Formula  Case  Functional  Remark  Stable charge with the Fermi level at the VBM of monoclinic HfO2 [e]  Stable charge with the Fermi level at the CBM of monoclinic HfO2 [e]
hafnium at an interstitial site near the junction of monoclinic-phase HfO₂(001) and amorphous SiO₂  site in a-SiO₂ at 1.1 Å from interface no. 2, coordinated by 5 O in the +4 state and by 6 O in the -2 state  HSE06  one site in one model; shallow levels aren't counted; includes a wider rearrangement of the stack; the defect moves or rebonds away from this site  4  -2